rock-salt SnAs [Fm-3m], neutral Sn-on-As antisite, 32-atom cell by LDA -> average DOS within approximately ±0.4 eV of the Fermi level 0.374 states/eV per atom
LaAu (110) [Pm-3m], 15.8 Å thick film by RPBE -> average DOS within approximately ±0.2 eV of the Fermi level 0.963 states/eV per atom
NbReGe4 (100) [C2/m], 4.1 Å thick film by PBEsol -> specific surface energy 1.49 J/m²
cubic aluminium phosphide (110), 5.8 Å thick film by PBEsol -> electron affinity (EA) 5.29 eV